DFT results

Ru-Al compound Ru5Al6 in C2/m, Ni_{Al} (13-fold site), 1 in 18
functional: DFT (PBEsol)
substitution energy: 1.82 eV

lithium barium phosphate (LiBaPO4) in Cc, Sb_{P}, 1 in 6
functional: vdW-DF-cx
remark: doubtful: it includes the strain energy of another functional's geometry
substitution energy: 6.09 eV

SrCu3O4 in Pm-3n, Sb substituting for Cu, 1 in 12
functional: MACE-MPA-0 (machine-learned potential)
substitution energy: -0.83 eV

MgCd3Hg3S7 (magnesium cadmium mercury sulfide) in P1, Al_{Cd} (site 1 of 3), 1 in 6
functional: SevenNet-l3i5 (machine-learned potential)
substitution energy: -0.97 eV

Pb4Sn2Se5Te in P3m1, Sb_{Pb} (site 1 of 4), 1 in 12
functional: HSE06 hybrid DFT
remark: doubtful: it includes the strain energy of another functional's geometry
substitution energy: 1.51 eV

La-Pd-Ga compound LaPdGa in P-6m2, Al_{Ga}, 1 in 12
functional: r2SCAN+SOC
remark: doubtful: it includes the strain energy of another functional's geometry
substitution energy: 0.34 eV

Bi2Se3O10 in C2/c, As_{O} (site 4 of 5), 1 in 20
functional: DFT-LDA
remark: doubtful: it includes the strain energy of another functional's geometry
substitution energy: 4.41 eV

Ga6N3As2Sb in Cm, Sn_{Ga} (site 4 of 6), 1 in 18
functional: MACE-MPA-0 (machine-learned potential)
substitution energy: 0.54 eV

cation-ordered rock-salt lithium orthoniobate, Hf_{Nb}, 1 in 4
functional: DFT-LDA
remark: doubtful: it includes the strain energy of another functional's geometry
substitution energy: 0.92 eV

Y-Zn-Ga compound YZnGa5 in P4/mmm, In_{Ga} (11-fold site), 1 in 20
functional: r2SCAN meta-GGA
substitution energy: 0.14 eV

Nb-Pd-Bi compound Nb2Pd9Bi in P4/mmm, W_{Nb}, 1 in 4
functional: r2SCAN meta-GGA
substitution energy: 2.08 eV

Ga3AlAs2Sb2 in C2, Zn_{Ga} (site 2 of 2), 1 in 12
functional: PET-OMat-S+D3(BJ) (machine-learned potential)
substitution energy: 0.39 eV